Formula, Space group, Functional, Heat of formation [eV atom⁻¹]
tetragonal AuCu2PSe4, "I-42m, No. 121", r2SCAN+D4+SOC, -0.11
BeCd2Te3, Cmc21, DFT-PBEsol, -0.36